Computed values

Formula  Space group  Case  Theory  Remark  Formation energy [eV]
CuAu-ordered In0.5Ga0.5Sb  -  neutral antisite gallium on the indium sublattice (Ga_In), 32-atom cell, chemical potentials of the pure elements  PET-OMAD-S (machine-learned potential)  -  -0.1
CsTlClI  P4mm  neutral antisite cesium on the thallium sublattice (Cs_Tl), 32-atom cell, chemical potentials of the pure elements  r²SCAN  doubtful: it includes the strain energy of another functional's geometry  -1.7
SnGe2Te3  Cm  neutral Ge vacancy (site 2 of 2), 24-atom cell, from the pure elements  GGA-PBE  -  0.5
GeSiO4  Cmmm  neutral O interstitial, 24-atom cell, from the pure elements  SevenNet-0 (machine-learned potential)  -  2.7
WMoSeTe3  P3m1  neutral W vacancy, 24-atom cell, from the pure elements  rev-vdW-DF2  -  2.2
HfTa2Nb2C5  Cm  neutral niobium-site vacancy (V_Nb) (site 2 of 2), 30-atom cell, chemical potentials of the pure elements  r²SCAN  -  4.6
ordered Sc0.5In0.5N  P-1  neutral scandium-site vacancy (V_Sc) (site 1 of 2), 24-atom cell, chemical potentials of the pure elements  r²SCAN  -  9.6
YPbPSe  P4/mmm  neutral antisite phosphorus on the selenium sublattice (P_Se), 32-atom cell, chemical potentials of the pure elements  PET-OMAD-S (machine-learned potential)  -  0.9
ordered Mg0.5Zn0.5F2  Cmmm  neutral interstitial hydrogen atom (H_i), 24-atom supercell at -2% (001) epitaxial strain ({001} in tetragonal indexing), pure-element chemical potentials  LAK  doubtful: it includes the strain energy of another functional's geometry  3.0
ordered CdSe0.5Te0.5  R3m  neutral cadmium-site vacancy (V_Cd) (next to 1 Se and 3 Te), 32-atom cell, chemical potentials of the pure elements  MACE-MPA-0+D3(BJ) (machine-learned potential)  -  1.5
Ga5AlAs6  P3m1  neutral Ga vacancy (site 2 of 5), 36-atom cell, from the pure elements  GGA-PBE  doubtful  3.2
RbLi6BiO6  R-3m  neutral oxygen-site vacancy (V_O), 28-atom cell, chemical potentials of the pure elements  GGA-PBE  doubtful  3.1